Ra₂MgWO₆ (space group No. 225) / r2SCAN meta-GGA / ρ: 8.97 g/cm^3 / energy relative to the most stable decomposition products: -23 meV/atom / cohesion energy: 5.86 eV/atom